With r2SCAN+rVV10, we obtain for tetragonal RhK2Br2Cl4 (I4/mmm, #139) a quadrupole coupling size (Cl) of 38.9 MHz and a highest NQR line (Cl) of 19.5 MHz.

With r2SCAN+rVV10, we obtain for monoclinic Al2BaCl8 (P2/c, #13) a quadrupole coupling size (Al) of 1.51 MHz and a highest NQR line (Al) of 0.401 MHz.

With DFT-r2SCAN, we obtain for Sc2Zn2Ga (P4/mbm) a quadrupole coupling size (Zn) of 15.3 MHz, a highest NQR line (Zn) of 4.45 MHz, a field gradient Vzz (Ga) of 0.68 ×10²¹ V/m², a field gradient's asymmetry (Ga) of 0.00, a quadrupole coupling size (Ga) of 2.80 MHz and a highest NQR line (Ga) of 1.40 MHz.

With r2SCAN+rVV10, we obtain for Rb3La3HfTe8 (R-3m) a quadrupole coupling size (La) of 18.0 MHz, a highest NQR line (La) of 3.87 MHz, a field gradient Vzz (Hf) of -1.73 ×10²¹ V/m², a field gradient's asymmetry (Hf) of 0.00, a quadrupole coupling size (Hf) of 141 MHz and a highest NQR line (Hf) of 30.3 MHz.

Calculations on orthorhombic ordered Ba1.5Ca0.5Ge (Ibam, #72) with DFT-r2SCAN yield a quadrupole coupling size (Ge) of 9.85 MHz and a highest NQR line (Ge) of 1.61 MHz.

Calculations on MnFe14Co (Cmmm) with DFT-r2SCAN yield a quadrupole coupling size (Co) of 5.81 MHz and a highest NQR line (Co) of 1.16 MHz.

With r2SCAN+U, we obtain for Lu2CuO4 (I4/mmm) a quadrupole coupling size (Cu) of 18.2 MHz and a highest NQR line (Cu) of 9.08 MHz.

With DFT-r2SCAN, we obtain for monoclinic SnInPt2Sr (P2_1/m, #11) a quadrupole coupling size (In) of 20.1 MHz, a highest NQR line (In) of 3.16 MHz, a field gradient Vzz (Sn) of 5.23 ×10²¹ V/m² and a field gradient's asymmetry (Sn) of 0.96.

Calculations on monoclinic C8H14ClNO (P2_1, #4) with r2SCAN+rVV10 yield a quadrupole coupling size (N) of 1.28 MHz, a highest NQR line (N) of 1.12 MHz, a field gradient Vzz (Cl) of -3.42 ×10²¹ V/m², a field gradient's asymmetry (Cl) of 0.13, a quadrupole coupling size (Cl) of 6.76 MHz and a highest NQR line (Cl) of 3.39 MHz.

With DFT-r2SCAN, we obtain for orthorhombic Al5CuPdSr (Imm2, #44) a quadrupole coupling size (Cu) of 2.52 MHz and a highest NQR line (Cu) of 1.27 MHz.

With DFT-r2SCAN, we obtain for ZnTiO3 (Cmc21) a quadrupole coupling size (Ti) of 12.1 MHz and a highest NQR line (Ti) of 2.50 MHz.

Calculations on Sr2LaCoMnO7 (Cm) with r2SCAN+U yield a quadrupole coupling size (Co) of 121 MHz and a highest NQR line (Co) of 25.8 MHz.

Calculations on tetragonal Zn3MgBa2Ge4 (P-4m2, #115) with DFT-r2SCAN yield a quadrupole coupling size (Mg) of 3.18 MHz and a highest NQR line (Mg) of 0.954 MHz.

Calculations on RbSrLaBr6 (P-31c) with r2SCAN+rVV10 yield a quadrupole coupling size (Sr) of 6.49 MHz, a highest NQR line (Sr) of 1.08 MHz, a field gradient Vzz (La) of 0.83 ×10²¹ V/m², a field gradient's asymmetry (La) of 0.00, a quadrupole coupling size (La) of 4.12 MHz and a highest NQR line (La) of 0.882 MHz.

Calculations on Sc2Au4ZnIn (R-3m) with DFT-r2SCAN yield a quadrupole coupling size (Zn) of 3.92 MHz, a highest NQR line (Zn) of 1.18 MHz, a field gradient Vzz (In) of 0.77 ×10²¹ V/m², a field gradient's asymmetry (In) of 0.00, a quadrupole coupling size (In) of 14.4 MHz and a highest NQR line (In) of 2.40 MHz.

With DFT-r2SCAN, we obtain for tetragonal Ga3ZnRh4Sr2 (P-4m2, #115) a quadrupole coupling size (Zn) of 3.45 MHz and a highest NQR line (Zn) of 1.03 MHz.

Calculations on trigonal Zn2Pt2ZrSc (P-3m1, #164) with DFT-r2SCAN yield a quadrupole coupling size (Zr) of 8.08 MHz, a highest NQR line (Zr) of 2.42 MHz, a field gradient Vzz (Zn) of 10.4 ×10²¹ V/m², a field gradient's asymmetry (Zn) of 0.00, a quadrupole coupling size (Zn) of 30.8 MHz and a highest NQR line (Zn) of 9.24 MHz.

Calculations on tetragonal MoNa2F6 (P4_2/mnm, #136) with r2SCAN+U yield a quadrupole coupling size (Mo) of 8.46 MHz and a highest NQR line (Mo) of 2.54 MHz.

With r2SCAN+rVV10, we obtain for rhombohedral MgSrTl2Cl6 (R-3, #148) a quadrupole coupling size (Cl) of 8.00 MHz and a highest NQR line (Cl) of 4.01 MHz.

Calculations on trigonal AlTaTiC (P-3m1, #164) with DFT-r2SCAN yield a quadrupole coupling size (Ta) of 694 MHz, a highest NQR line (Ta) of 149 MHz, a field gradient Vzz (Al) of -4.25 ×10²¹ V/m², a field gradient's asymmetry (Al) of 0.00, a quadrupole coupling size (Al) of 15.1 MHz and a highest NQR line (Al) of 4.52 MHz.

With DFT-r2SCAN, we obtain for LaCuAl (C2/m) a quadrupole coupling size (Cu) of 43.5 MHz, a highest NQR line (Cu) of 21.9 MHz, a field gradient Vzz (Al) of 0.82 ×10²¹ V/m², a field gradient's asymmetry (Al) of 0.66, a quadrupole coupling size (Al) of 2.90 MHz and a highest NQR line (Al) of 0.811 MHz.

With DFT-r2SCAN, we obtain for orthorhombic Zn2NiZr (Pmmn, #59) a quadrupole coupling size (Ni) of 2.82 MHz, a highest NQR line (Ni) of 1.42 MHz, a field gradient Vzz (Zn) of 4.18 ×10²¹ V/m², a field gradient's asymmetry (Zn) of 0.17, a quadrupole coupling size (Zn) of 12.3 MHz and a highest NQR line (Zn) of 3.68 MHz.

Calculations on orthorhombic PtPdCa (Imma, #74) with DFT-r2SCAN yield a quadrupole coupling size (Pd) of 180 MHz and a highest NQR line (Pd) of 53.7 MHz.

With DFT-r2SCAN, we obtain for rhombohedral Y2NS (R3m, #160) a quadrupole coupling size (S) of 3.38 MHz and a highest NQR line (S) of 1.69 MHz.

Calculations on SrPd2ZnAl (I-4m2) with DFT-r2SCAN yield a quadrupole coupling size (Pd) of 73.9 MHz, a highest NQR line (Pd) of 22.2 MHz, a field gradient Vzz (Zn) of 2.09 ×10²¹ V/m², a field gradient's asymmetry (Zn) of 0.00, a quadrupole coupling size (Zn) of 6.16 MHz and a highest NQR line (Zn) of 1.85 MHz.

Calculations on tetragonal Al2AgIr2CrTi2 (P-4m2, #115) with DFT-r2SCAN yield a quadrupole coupling size (Cr) of 1.48 MHz, a highest NQR line (Cr) of 0.738 MHz, a field gradient Vzz (Ag) of 0.39 ×10²¹ V/m², a field gradient's asymmetry (Ag) of 0.00, a field gradient Vzz (Al) of -0.63 ×10²¹ V/m² and a field gradient's asymmetry (Al) of 0.70.

With DFT-r2SCAN, we obtain for Sc3Zr3NiTe2 (P-62m) a quadrupole coupling size (Zr) of 20.2 MHz, a highest NQR line (Zr) of 5.61 MHz, a field gradient Vzz (Ni) of 4.29 ×10²¹ V/m², a field gradient's asymmetry (Ni) of 0.00, a quadrupole coupling size (Ni) of 16.8 MHz and a highest NQR line (Ni) of 8.41 MHz.

Calculations on monoclinic TiGaInF6 (C2, #5) with r2SCAN+U yield a quadrupole coupling size (Ga) of 31.1 MHz, a highest NQR line (Ga) of 15.8 MHz, a field gradient Vzz (Ti) of 1.91 ×10²¹ V/m², a field gradient's asymmetry (Ti) of 0.32, a quadrupole coupling size (Ti) of 11.4 MHz and a highest NQR line (Ti) of 2.42 MHz.

Calculations on tetragonal VLi2F6 (P4_2/mnm, #136) with r2SCAN+U yield a quadrupole coupling size (V) of 12.1 MHz and a highest NQR line (V) of 2.59 MHz.

With DFT-r2SCAN, we obtain for monoclinic CoLa3Ca (C2/m, #12) a quadrupole coupling size (Co) of 105 MHz and a highest NQR line (Co) of 21.5 MHz.

Calculations on monoclinic C10H12CoN2O8S2 (C2/c, #15) with r2SCAN+rVV10 yield a quadrupole coupling size (Co) of 126 MHz, a highest NQR line (Co) of 24.9 MHz, a field gradient Vzz (S) of 1.11 ×10²¹ V/m², a field gradient's asymmetry (S) of 0.82, a quadrupole coupling size (S) of 1.86 MHz and a highest NQR line (S) of 1.03 MHz.

Calculations on CuRuTeO6 (C2/c) with r2SCAN+U yield a quadrupole coupling size (Ru) of 102 MHz, a highest NQR line (Ru) of 30.2 MHz, a field gradient Vzz (Te) of 5.41 ×10²¹ V/m² and a field gradient's asymmetry (Te) of 0.15.